Computed values

When randomly distributed substitutional Ru on W sites in W (Im$\bar{3}$m) (3.0 per 100 lattice sites, atoms at rest, averaged over directions) is calculated with r²SCAN + Kubo-Greenwood on PBEsol geometries, the residual resistivity ρ$_0$ is 11.4 micro-ohm cm and the ratio of residual resistivity ρ$_0$ to defect content is 3.8 μΩ cm per % of sites.
When MoCl$_5$ on hydroxylated bixbyite In$_2$O$_3$(111) with 3.4 bridging OH per nm² (coverage 0.56 per nm², intact) is calculated with r²SCAN+rVV10 (remark: partly dissociated, with a bond stretched by over 18%; at best metastable, as a reacted form is lower in r2SCAN+rVV10; a bond of the surface opens), the distortion energy of the surface on adsorption is 4.21 eV, the E$_{def}$(adsorbate) is 2.54 eV, the interaction term of the adsorption energy, with adsorbate and surface in their deformed geometries is -10.45 eV, the nonlocal vdW term of the adsorption energy is -0.52 eV, the ΔE$_{ZPE}$ on adsorption is 0.02 eV and the highest-frequency harmonic mode of the adsorbate is 895 cm^-1.